When the I_Te defect in antimony(III) telluride in C2/m (4i site, fractional coordinates 0.43, 0, 0.14, growth regime where this defect forms most readily) is calculated with r²SCAN+rVV10 with HSE06 band edges, the formation energy with the Fermi level at midgap is 0.87 eV. When the Zr_Sc defect in ordered Sc2Se0.5S2.5 in C2/m (4i site, fractional coordinates 0.18, 0, 0.12, growth regime where this defect forms most readily) is calculated with r²SCAN with HSE06 band edges (remark: Its formation energy is below zero at every Fermi level, so either the crystal takes up this defect in bulk, or a competing phase that would limit it isn't listed), the formation energy with the Fermi level at midgap is -1.22 eV. When the v_Bi defect in TbBi2O4Br in P4/mmm (growth conditions most conducive to defect formation) is calculated with r²SCAN with HSE06 band edges (remark: further charges may be stable), the formation energy with the Fermi level at midgap is 3.59 eV. When interstitial Si in 3C-SiC in F-43m (in the growth that favours it most) is calculated with r²SCAN with HSE06 band edges (remark: further charges may be stable), the formation energy with the Fermi level at midgap is 6.76 eV.